First-principles data

Crystal	Method	Segregation energy per defect [eV]	Boundary energy [J/m²]	Excess volume [Å]
(10$\bar{1}$2) grain boundary in Ru with interstitial S at site 1 and substitutional S at the tight site	PET-MAD (a learned potential)	-0.8	-0.755	1.62